PBEsol+D3(BJ) predicts that tetragonal In₂ZnLaMg (I4̄m2) has a density of electronic states g(E) within roughly 0.2 eV on either side of the Fermi level of 0.272 states/eV per atom.
optB88-vdW predicts that tetragonal Al₄Hf₂La (I4/mmm) (on the lattice of LaNb2Al4) has a density of electronic states g(E) within roughly 0.2 eV on either side of the Fermi level of 0.865 states/eV per atom.
BEEF-vdW gives tetragonal Ru₂YCaSi₂ (P4mm) a density of electronic states g(E) within roughly 0.2 eV on either side of the Fermi level of 0.593 states/eV per atom.
r²SCAN predicts that monoclinic SnIn₄ (C2/m) (+1.5% biaxial strain in the (001) plane) has a density of electronic states g(E) within roughly 0.2 eV on either side of the Fermi level of 0.437 states/eV per atom and a mean in-plane stress σ∥ (positive = tensile) of 1.137 GPa.